## V2PdC (P63/mmc)
r2SCAN meta-GGA results
resistivity–mean free path product along the worst axis: 14.3 ×10⁻¹⁶ Ω m²

## Ag1 Ca2 Pt2 (C2/c)
r2SCAN meta-GGA results
resistivity–mean free path product along the worst axis: 32.4 ×10⁻¹⁶ Ω m²

## La3Pd4Zn7 (C2/m)
r2SCAN meta-GGA results
resistivity–mean free path product along the worst axis: 27.9 ×10⁻¹⁶ Ω m²

## In1 La1 Y6 (P4/mmm)
r2SCAN meta-GGA results
resistivity–mean free path product along the worst axis: 37.2 ×10⁻¹⁶ Ω m²
current spin polarisation P: 8 %